{"formula": "Pb₂CdSnTe₄", "sg": "R3̄m, rhombohedral", "xc": "MACE-MPA-0 (machine-learned potential)", "volume [Å³/atom]": 33.0}
{"formula": "KRbAuBr3Cl", "sg": "Pm", "xc": "DFT (LDA)", "volume [Å³/atom]": 30.8}
{"formula": "Au₂Ag₈InSn", "sg": "Cm, monoclinic", "xc": "hybrid DFT (HSE06)", "volume [Å³/atom]": 18.5}
{"formula": "CsKTl₂O₂", "sg": "Cm, monoclinic", "xc": "DFT (PBEsol)", "volume [Å³/atom]": 25.8}